DFT results

r2SCAN on r2SCAN+rVV10 geometries gives a surface Ir atom (bonded to 9 Ir, and to Al of the adsorbate; level with the adsorbate-free surface's top heavy atom) beside intact adsorbed Al(NMe2)3 on bare Ir(111) slab (adsorbed at a surface density of 0.98 × 10¹⁴ per cm²) a Q_Bader of Ir (ground state) of -0.57 e and a Q_Bader of Ir (final state, incl. core-hole charge) of -0.67 e.